Relaxed structures from a DFT study of La on Zr's site next to Ta on Hf's site in HfZrO4 (Pc)

They can include metastable forms and reference structures, such as a clean host or a free molecule. Learned potentials proposed many of the starting structures, and made any amorphous part.

A periodic cell (Hf23LaO96TaZr23, charge -1, net moment 1 μB), relaxed in r2SCAN:
144
Lattice="-5.2808 -10.1022 5.078 -5.2348 5.0511 -10.1561 5.2962 -5.0511 -10.1561" pbc="T T T"
Zr -0.114 -1.187 -17.775
O -1.339 -4.904 -16.514
O -1.362 0.181 -16.49
O -3.28 -2.881 -15.916
O -0.68 -2.193 -15.948
Hf -2.414 -6.238 -15.236
Hf 0.224 -3.868 -15.226
Hf -2.413 -1.18 -15.215
O -3.833 -5.279 -13.967
O -1.266 -4.757 -14.033
O -3.806 -0.19 -13.962
O -1.168 0.197 -13.967
O -2.027 -7.284 -13.483
O -4.601 -7.977 -13.406
O -4.524 -2.899 -13.412
O 0.717 -2.871 -13.401
O -1.92 -2.13 -13.372
Zr -2.782 -8.941 -12.709
La -0.012 -6.319 -12.651
Zr -5.386 -6.245 -12.692
Zr -2.737 -3.89 -12.7
Zr 2.552 -3.819 -12.671
Zr -0.12 -1.175 -12.683
Zr -2.756 1.182 -12.69
O -4.017 -10.296 -11.418
O -1.358 -9.894 -11.427
O -4.016 -5.239 -11.415
O 3.938 -4.849 -11.419
O -4.012 -0.187 -11.415
O -1.384 0.202 -11.41
O 1.392 -5.097 -11.306
O -1.419 -4.804 -11.327
O -3.339 -7.905 -10.867
O -5.963 -7.245 -10.855
O -3.335 -2.843 -10.862
O 1.927 -2.768 -10.871
O -5.955 -2.197 -10.872
O -3.327 2.188 -10.862
O -0.682 -2.158 -10.837
O -0.75 -7.271 -10.57
Hf -2.421 -11.259 -10.173
Hf -5.059 -8.928 -10.158
Hf 2.84 -6.207 -10.162
Hf -5.056 -3.879 -10.166
Hf -2.437 -1.172 -10.159
Hf -5.066 1.17 -10.157
Hf 0.226 -8.952 -10.119
Hf -2.448 -6.22 -10.11
Hf 0.202 -3.843 -10.122
O -3.814 -10.291 -8.896
O -1.186 -9.898 -8.88
O -3.834 -5.236 -8.88
O -6.447 -4.866 -8.9
O 4.065 -4.867 -8.896
O -1.182 -4.844 -8.851
O -3.818 -0.188 -8.893
O -6.442 0.18 -8.893
O -1.194 0.194 -8.89
O 1.443 -5.256 -8.846
O -1.911 -12.242 -8.353
O 3.34 -7.232 -8.35
O -4.548 -2.889 -8.357
O 0.726 -7.966 -8.29
O -4.563 -7.937 -8.338
O -7.198 -7.214 -8.329
O 0.711 -2.885 -8.309
O -7.179 -2.176 -8.339
O -1.919 -2.152 -8.331
O -4.564 2.164 -8.341
O -1.982 -7.161 -8.199
Zr -0.127 -11.281 -7.61
Zr -2.778 -8.919 -7.604
Zr 2.522 -8.931 -7.594
Zr -5.408 -6.231 -7.621
Zr -0.131 -6.242 -7.616
Zr -8.029 -3.873 -7.619
Zr -2.758 -3.863 -7.62
Zr 2.499 -3.874 -7.602
Zr -5.383 -1.203 -7.602
Zr -0.137 -1.168 -7.619
Zr -2.776 1.192 -7.62
O -4.032 -10.258 -6.338
O 1.251 -10.297 -6.334
O -1.381 -9.902 -6.333
O -9.272 -5.257 -6.346
O 1.246 -5.253 -6.318
O -4.014 -5.231 -6.349
O -6.635 -4.859 -6.348
O -1.377 -4.852 -6.32
O -4.016 -0.177 -6.346
O -1.383 0.206 -6.339
O -0.711 -12.292 -5.797
O -3.337 -7.926 -5.753
O -5.966 -7.242 -5.79
O -0.667 -7.242 -5.756
O -8.626 -2.864 -5.815
O 1.931 -2.873 -5.77
O -3.356 -2.845 -5.831
O -5.944 -2.239 -5.774
O -0.698 -2.187 -5.788
O -3.34 2.226 -5.814
Hf 0.19 -13.985 -5.09
Hf -2.44 -11.248 -5.069
Hf -5.09 -8.924 -5.064
Hf 0.202 -8.942 -5.07
Hf -2.416 -6.253 -5.098
Hf -7.699 -6.219 -5.09
Ta -5.03 -3.931 -5.097
Hf 0.19 -3.883 -5.083
Hf -2.427 -1.162 -5.097
O -3.707 -0.053 -3.877
O -3.84 -10.303 -3.811
O -1.199 -9.907 -3.804
O -3.831 -5.43 -3.822
O -9.116 -5.264 -3.827
O -6.478 -4.875 -3.841
O -1.197 -4.877 -3.809
O -1.149 0.178 -3.811
O -4.538 -3.183 -3.39
O -1.953 -12.263 -3.252
O -7.203 -7.218 -3.27
O -1.915 -7.237 -3.254
O 0.679 -2.893 -3.258
O -1.987 -2.169 -3.269
O -4.596 -7.988 -3.212
Zr -5.411 -6.227 -2.559
Zr -2.763 -3.949 -2.579
Zr -2.786 -8.921 -2.536
Zr -0.135 -6.256 -2.535
Zr -0.15 -1.188 -2.542
O -4.036 -10.303 -1.254
O -1.409 -9.92 -1.26
O -4.007 -5.254 -1.259
O -1.395 -4.87 -1.251
O -3.432 -2.788 -0.818
O -3.336 -7.926 -0.696
O -5.976 -7.226 -0.7
O -0.741 -2.198 -0.715
Hf -2.461 -11.275 -0.002
Hf -5.085 -8.92 -0.005
Hf -2.446 -6.235 0.003
O -3.834 -10.292 1.265
O -3.831 -5.246 1.272
O -4.584 -7.929 1.813
